- TiNiCu4Al2 (#47), +1% biaxial strain parallel to (010): HSEsol density of states N(E) averaged over approximately EF ± 0.2 eV 0.412 states/eV per atom